Computed values

GGA-PBEsol run on W4Nb (R-3m) finished: mass density = 17.19 g/cm^3, mean NN distance = 2.739 Å, lattice parameter a = 4.489 Å, lattice constant c = 13.75 Å, Nb-site bond length averaged over the 8 nearest neighbours = 2.756 Å
GGA-PBE run on trigonal BrI2Na3 (No. 164) finished: mass density = 3.449 g/cm^3, mean NN distance = 3.162 Å, lattice parameter a = 4.505 Å, lattice constant c = 11.03 Å, Na-site bond length averaged over the 6 nearest neighbours = 3.187 Å
r²SCAN run on rhombohedral ordered Ta0.4Nb0.6C (No. 166) finished: mass density = 10.38 g/cm^3, mean NN distance = 2.230 Å, lattice parameter a = 3.164 Å, lattice constant c = 38.79 Å, C-site bond length averaged over the 6 nearest neighbours = 2.238 Å
GGA-PBEsol run on hexagonal Hf-Zr-In compound Hf2Zr3In (No. 187) finished: mass density = 9.285 g/cm^3, mean NN distance = 3.105 Å, lattice parameter a = 3.190 Å, lattice constant c = 15.12 Å, In-site bond length averaged over the 12 nearest neighbours = 3.168 Å
GGA-PBEsol run on RhCuAl (P3m1) finished: mass density = 8.107 g/cm^3, mean NN distance = 2.523 Å, lattice parameter a = 2.750 Å, lattice constant c = 6.051 Å, Rh-site bond length averaged over the 12 nearest neighbours = 2.665 Å
GGA-PBEsol run on rock-salt AlSb (No. 225) finished: mass density = 5.354 g/cm^3, mean NN distance = 2.847 Å, lattice parameter a = 5.693 Å, Sb-site bond length averaged over the 6 nearest neighbours = 2.847 Å [measured: AlSb (F-43m): density = 4.26 g/cm³ (300 K)]
GGA-PBE run on La2ScFeO6 (P4/mmm) finished: mass density = 6.319 g/cm^3, mean NN distance = 2.105 Å, lattice parameter a = 3.986 Å, lattice constant c = 7.849 Å, Fe-site bond length averaged over the 6 nearest neighbours = 1.951 Å
GGA-PBEsol run on monoclinic ordered In0.5Al0.5GaAsBi (No. 6) finished: mass density = 6.213 g/cm^3, mean NN distance = 2.556 Å, lattice parameter a = 7.054 Å, lattice parameter b = 4.311 Å, lattice constant c = 7.461 Å, β (conventional cell) = 90.13 °